## TiTaAl6 (space group C2/m)
DFT-r2SCAN results
theoretical density: 5.191 g/cm^3
avg. NN distance r_NN: 2.698 Å
cell length a: 9.369 Å
lattice constant b: 3.823 Å
lattice constant c: 7.647 Å
β (conventional cell): 114.1 deg

## InYAl2N4 (space group P-42m)
DFT-PBEsol results
theoretical density: 4.901 g/cm^3
avg. NN distance r_NN: 1.996 Å
cell length a: 4.675 Å
lattice constant c: 4.864 Å
⟨d_NN⟩ (Y site, 4-fold coordination): 2.198 Å

## Na2La2Sb2O (space group Imm2)
DFT-PBE results
theoretical density: 5.039 g/cm^3
avg. NN distance r_NN: 2.722 Å
cell length a: 4.698 Å
lattice constant b: 4.773 Å
lattice constant c: 17.15 Å
mean first-shell distance ⟨R⟩ for the Na site: 3.392 Å

## Zr2MoN3 (space group P-3m1)
DFT-PBEsol results
theoretical density: 7.981 g/cm^3
avg. NN distance r_NN: 2.218 Å
cell length a: 3.182 Å
lattice constant c: 7.603 Å
⟨d_NN⟩ (Zr site, 6-fold coordination): 2.254 Å

## wurtzite AlSb (space group P6_3mc)
DFT-PBE results
theoretical density: 4.111 g/cm^3
avg. NN distance r_NN: 2.690 Å
cell length a: 4.385 Å
lattice constant c: 7.217 Å
⟨d_NN⟩ (Al site, 4-fold coordination): 2.692 Å
expt.: AlSb (zincblende, F-43m): density = 4.279 g/cm³

## Cs2AgYCl6 (space group Fm-3m), uniaxial [001] strain of +3%
DFT-PBEsol results
theoretical density: 3.754 g/cm^3
avg. NN distance r_NN: 2.831 Å
shortest Cl–neighbor distance in the first coordination shell: 2.603 Å
longest center-to-vertex distance in the Cl coordination polyhedron: 2.819 Å
average Poisson strain: -0.841 %

## 2H-CuInO2 (space group P63/mmc)
DFT-PBEsol results
theoretical density: 6.380 g/cm^3
avg. NN distance r_NN: 1.915 Å
cell length a: 3.311 Å
lattice constant c: 11.54 Å
⟨d_NN⟩ (In site, 6-fold coordination): 2.186 Å

## HfVSe4 (space group P-3m1)
PBE+D3(BJ) results
theoretical density: 7.007 g/cm^3
avg. NN distance r_NN: 2.581 Å
cell length a: 3.557 Å
lattice constant c: 11.79 Å
⟨d_NN⟩ (V site, 6-fold coordination): 2.523 Å

## PbSi3Ge4 (space group Pmm2)
DFT-PBEsol results
theoretical density: 5.182 g/cm^3
avg. NN distance r_NN: 2.433 Å
cell length a: 4.019 Å
lattice constant b: 8.081 Å
lattice constant c: 5.743 Å
⟨d_NN⟩ (Pb site, 4-fold coordination): 2.664 Å

## Ti3Pd3GeSi2 (space group P-62m)
DFT (LDA) results
theoretical density: 7.556 g/cm^3
avg. NN distance r_NN: 2.483 Å
cell length a: 6.361 Å
lattice constant c: 3.710 Å
⟨d_NN⟩ (Pd site, 12-fold coordination): 2.744 Å

## NiSi2 (space group Fm-3m), -1% biaxial strain in the (001) plane
DFT-PBEsol results
theoretical density: 4.873 g/cm^3
avg. NN distance r_NN: 2.334 Å
shortest Si–neighbor distance in the first coordination shell: 2.334 Å
longest center-to-vertex distance in the Si coordination polyhedron: 2.334 Å
ε_zz (z normal to the (001) plane): 1.447 %
expt.: unstrained NiSi2 (Fm-3m): density = 4.93 g/cm³

## Co2Pt2SnSb (space group R3m)
DFT-PBEsol results
theoretical density: 11.38 g/cm^3
avg. NN distance r_NN: 2.585 Å
cell length a: 4.269 Å
lattice constant c: 20.76 Å
⟨d_NN⟩ (Co site, 4-fold coordination): 2.609 Å

## InAlN2 (space group Pna2_1)
DFT-r2SCAN results
theoretical density: 5.538 g/cm^3
avg. NN distance r_NN: 1.954 Å
cell length a: 5.715 Å
lattice constant b: 6.647 Å
lattice constant c: 5.362 Å
minimum distance from In to any other atom: 2.152 Å

## InBNAs (space group R3m)
DFT-PBE results
theoretical density: 5.810 g/cm^3
avg. NN distance r_NN: 1.849 Å
cell length a: 3.497 Å
lattice constant c: 17.38 Å
⟨d_NN⟩ (As site, 3-fold coordination): 2.162 Å

## HgRuP2 (space group R3m)
DFT-r2SCAN results
theoretical density: 7.297 g/cm^3
avg. NN distance r_NN: 2.293 Å
cell length a: 3.837 Å
lattice constant c: 19.47 Å
⟨d_NN⟩ (Hg site, 4-fold coordination): 2.554 Å

## SnHfN2 (space group Ima2)
DFT-PBEsol results
theoretical density: 8.139 g/cm^3
avg. NN distance r_NN: 2.078 Å
cell length a: 5.977 Å
lattice constant b: 8.013 Å
lattice constant c: 5.541 Å
⟨d_NN⟩ (Hf site, 4-fold coordination): 2.049 Å

## La2TiMnO6 (space group Fm-3m)
DFT (LDA) results
theoretical density: 7.201 g/cm^3
avg. NN distance r_NN: 2.045 Å
cell length a: 7.604 Å
⟨d_NN⟩ (Mn site, 6-fold coordination): 1.879 Å

## rocksalt SnSe (space group Fm-3m)
DFT-PBEsol results
theoretical density: 6.259 g/cm^3
avg. NN distance r_NN: 2.971 Å
cell length a: 5.942 Å
⟨d_NN⟩ (Se site, 6-fold coordination): 2.971 Å
expt.: a = 6.02 Å (halite, 298 K); SnSe (orthorhombic distorted rock salt, Pnma): density = 6.18 g/cm³ (300 K)

## In3Sc2N5 (space group R-3m)
DFT-PBE results
theoretical density: 6.737 g/cm^3
avg. NN distance r_NN: 2.301 Å
cell length a: 3.294 Å
⟨d_NN⟩ (In site, 6-fold coordination): 2.348 Å

## YVO3 (space group Pm-3m)
DFT-PBEsol results
theoretical density: 5.821 g/cm^3
avg. NN distance r_NN: 2.041 Å
cell length a: 3.770 Å
⟨d_NN⟩ (V site, 6-fold coordination): 1.885 Å

## PdCd2Al (space group Pm)
DFT-PBEsol results
theoretical density: 8.146 g/cm^3
avg. NN distance r_NN: 2.653 Å
cell length a: 6.786 Å
lattice constant b: 3.171 Å
lattice constant c: 6.815 Å
β (conventional cell): 95.21 deg

## SnBiSbSe4 (space group I-4m2)
DFT-PBE results
theoretical density: 6.243 g/cm^3
avg. NN distance r_NN: 2.903 Å
cell length a: 5.903 Å
lattice constant c: 11.69 Å
mean first-shell distance ⟨R⟩ for the Se site: 2.946 Å

## BaSrPb2O6 (space group P4/mmm)
DFT-PBEsol results
theoretical density: 7.888 g/cm^3
avg. NN distance r_NN: 2.304 Å
cell length a: 6.028 Å
lattice constant c: 4.259 Å
⟨d_NN⟩ (Pb site, 6-fold coordination): 2.131 Å

## MgSnO3 (space group R-3), R-3-ordered, unlike-pair fraction 38%
DFT-PBEsol results
theoretical density: 5.601 g/cm^3
avg. NN distance r_NN: 2.019 Å
cell length a: 5.281 Å
lattice constant c: 28.14 Å